Simulation summary

La_Hf at the 180° domain wall on (010) in polar orthorhombic Hf₀.₅Zr₀.₅O₂ (space group Pca2_1), with the tetragonal pattern kept and the polar layers in register, cations ordered in planes that alternate along c, at -2% biaxial strain across the polar axis, charge -1, defect at (0, 0, 0) of the non-polar parent's cell, one defect per 53 Å² of wall by HSE06 on r2SCAN+rVV10 geometries (remark: not checked against measurements; the periodic cell distorts the wall's potential step; a lower state, in which the wall leaves or distant rows reverse, isn't counted; uncorrected for its images' field, which can attract the wall) => defect–wall interaction energy, with attraction counted as positive 0.423 eV
aqueous cleavage of the Al-O bond of Al(OH)2(H2O)-OSi(OH)3 (a cluster model of a silicate of Al) by acid hydrolysis with H3O⁺, 3 additional explicit water molecules, 1 M etchant, hydrolysis by ωB97M-V/C-PCM//B3LYP-D4 (remark: this method missed its lab check; the metal has fewer neighbors than in many solids, so may react far more easily than its film; the metal may hold too few waters; ωB97M-V's barriers on metals are below measured ones; forms with a further bridge, which can be much lower, were left out) => Gibbs free energy of activation ΔG‡ at 25 °C for the greatest climb from the reactants or any previously reached minimum 37.4 kJ/mol, log10 of the pseudo-first-order Eyring rate constant per bond in s⁻¹ at 25 °C and 1 mol/L etchant 6.2
HBr-treated Al₂O₃(0001) (alpha phase, bare before treatment, 10.2 molecules adsorbed per nm²), in-plane supercell area: 1.37 nm2 by r2SCAN+rVV10 (remark: a rebuilt layer, which a real surface needn't reach; from a provisional projection) => mean ICOHP in the unmodified structure for the back bonds to Al that remain intact when surface O binds 2 added H and is lifted -6.94 eV, mean ICOHP per surviving O–Al back bond on the modified surface (lifted surface O bonded to 2 of the added H atoms) -5.28 eV
amorphous Si₃N₄ with 4.3×10¹⁴ cm⁻² NH₂ and 4.3×10¹⁴ cm⁻² NH, reaction APTES → C9H22NO3Si* + H* (by N-H scission, opening one of the surface's Si-N bonds; APTES = (3-aminopropyl)triethoxysilane), surface cell area 1.16 nm², p = 10 Pa by transition-state theory on r2SCAN+rVV10 (remark: this method missed its lab check on sticking probabilities; crowded by its periodic images; its edge-sharing tetrahedra may be unusually reactive; one patch of a glass that a learned potential made; the slab has a lower form) => kB T² d ln k/dT for the reaction from the adsorbed state at 250 °C 1.28 eV, lg(A/s⁻¹) for the forward reaction of the adsorbed reactant, T = 250 °C 13.9, log10 of the rate constant from the adsorbed state in s⁻¹ at 250 °C 1.6, log kb (base 10, backward reaction, s⁻¹) at 250 °C 2.0, log10 of the gross forward rate per site in s⁻¹ at 250 °C, not corrected for the reverse reaction -2.9
gaseous AsH2(NEt2)⁻, doublet, anion of: (diethylamino)arsine by ωB97X-D3(BJ) (remark: the ion is at best metastable) => ZPE 4.077 eV
gaseous TiCl3(NHtBu), name: (tert-butylamido)trichlorotitanium by ωB97M-V//ωB97X-D3(BJ) (remark: the ion is at best metastable) => change in cation energy upon geometry optimization from the neutral structure -0.62 eV
the gas-phase dissociative ionization e⁻ + Ru(EtCp) → Ru + EtCp⁺ + 2 e⁻ by ωB97M-V//ωB97X-D3(BJ) (remark: not checked against measurements; an atom's spin-orbit lowering may be too small; a ground state's spin is unsure) => thermochemical threshold Eth(0 K) 11.20 eV
non-crystalline HfO₂ with 6.7 surface OH groups per square nanometer, tetrakis(ethylmethylamido)hafnium adsorbed on a full inhibitor layer of (dimethylamino)trimethylsilane (bound by SiMe3(NMe2) + H* → SiC3H9* + C2H7N; 2.5 per nm²), 1.19 nm² periodic slab model by transition-state theory on rev-vdW-DF2//r2SCAN+rVV10 (remark: not checked against measurements; one patch of a glass that a learned potential made; with estimated vibrations) => log10(k_des/s⁻¹) for molecular desorption at 150 °C 12.2
adsorbed CH on the (0001) surface of cobalt, periodic surface cell of 0.85 square nanometres by rev-vdW-DF2 => φ (coverage 1.2 nm⁻²) 5.04 eV, mean Bader charge per adsorbate at 1.2 per nm² -0.51 e, φ (coverage 4.7 nm⁻²) 4.61 eV, mean Bader charge per adsorbate at 4.7 per nm² -0.48 e, φ (coverage 7.1 nm⁻²) 4.38 eV, mean Bader charge per adsorbate at 7.1 per nm² -0.47 e
Ru deposition on an Ru(0001) substrate by thermal ALD with sequential exposures to Ru(MeNC(Me)NMe)2(CO)₂ and Al(CH₃)₃, doses: 10 Pa for 2 s then 100 Pa for 10 s, with 5 s purges, Me-amd: N,N'-dimethylacetamidinate by a mean-field microkinetic model on RPBE//rev-vdW-DF2 (worse than guessing on published processes) (remark: this model missed its lab check; the model has no sink for the precursor's carbon, so any that stays limits growth; no growth of Ru, with solid C favoured; that may be false, as this functional puts deposition too far uphill; not yet steady) => net Ru deposition per ALD cycle at 300 °C 0.00 atoms/nm²
reaction Al(hfac)(CH3)* → Al(hfac)* + CH3* on Rh(211), hfac: hexafluoroacetylacetonate by rev-vdW-DF2 (remark: this method missed its lab check) => Ea from the adsorbed reactant 0.04 eV
Rh5 on θ-TaN(0001) terminated by a full NH layer in place of the next N, adsorbed without reacting with the surface by DFT (PBEsol) (remark: the same calculation in r2SCAN+rVV10 missed its lab check; a lower flat form between the capping groups may have been missed; an idealized termination) => energy of the heaped or upright form less the flat-lying form -2.87 eV
gaseous Pd(acac)⁻, singlet, anion of: (acetylacetonato)palladium by PBE0-D3(BJ)//ωB97X-D3(BJ) => electronic energy of the triplet state with respect to the singlet state 0.22 eV
Si(110) slab with the remaining surface sites capped by H atoms, reaction SiH2CH3* + H* → SiH2* + CH4(g) (elimination from an adsorbed fragment; the group's CH3 leaves with the other site's H) at two bonded surface atoms (Si-SiH2CH3 and Si-H), computational cell spanning 1.25 nm^2 by HSE06-D3(BJ)//r2SCAN+rVV10 (remark: not checked against measurements; the path's product lies well above the lowest) => reverse activation barrier Ea,r with respect to the adsorbed products 0.59 eV
fluorinated rutile SnO2(110), with 4.7 terminal F and 4.7 bridging F per nm², band of the Sn-F stretch of F bonded to Sn (6 modes per cell), slab model with a cell area of 1.3 nm² by DFT (PBEsol) (remark: not checked against measurements; rough, from few k-points) => integrated IR absorption intensity per cell, summed over both in-plane polarisations 0.0 km/mol
SiC [P63mc], double Shockley stacking fault (6,2) on (0001), 4H polytype, Zhdanov numbers counted towards the Si face, under 2% tensile biaxial strain in the plane, repeated every 50 Å by TASK on r2SCAN geometries (remark: not checked against measurements) => calculated band gap of the perfect crystal 2.920 eV